{"compound": "orthorhombic MgSiN2(100) surface", "space_group": "Pna2_1, No. 33", "system": "d_slab = 5.3 Å", "method": "DFT (PBEsol)", "electron affinity [eV]": 2.5}
{"compound": "PdPtTe2", "space_group": "R3m", "system": "(11-20) surface, 4.0 Å film", "method": "PW91", "electron affinity [eV]": 5.0}
{"compound": "ZnS", "system": "(10-10) film, about 13 Å thick, with Te for the outermost S", "method": "PBE+D3(BJ)", "electron affinity [eV]": 3.7}
{"compound": "W2MoS5Se", "system": "Br substituting for S (site 4 of 5) in a sheet, 1 in 15", "method": "DFT (PBEsol)", "remark": "doubtful", "electron affinity [eV]": 4.4}
{"compound": "SnSe2 (tin selenide)", "system": "ultrathin sheet, +0.5% in-plane biaxial strain", "method": "DFT (PBE)", "electron affinity [eV]": 5.3}
{"compound": "ScZn2Te3H", "space_group": "P-6m2", "system": "(11-20) surface, 5.8 Å film", "method": "DFT (r2SCAN)", "electron affinity [eV]": 4.5}
{"compound": "α-Sn", "space_group": "Fd-3m", "system": "(110) surface, 11.7 Å film, hydrogen-capped", "method": "rVV10", "electron affinity [eV]": 4.6}
{"compound": "Mo2SeTe3", "space_group": "Pmn2_1, No. 31", "system": "ultrathin sheet, 1-layer", "method": "rev-vdW-DF2", "remark": "doubtful", "electron affinity [eV]": 3.8}